Calculated properties

formula & space group & method & mean phonon frequency [cm-1] & Debye temperature of the mean phonon frequency [K] & widest phonon gap [cm-1] & zero point energy [meV/atom] & isochoric specific heat at 298 K [J/(g K)] \\
\hline
ordered Hg$_{0.75}$Cd$_{0.25}$Te & P-43m, #215 & r2SCAN+rVV10 & 88 & 168 & 19 & 16.3 & 0.160 \\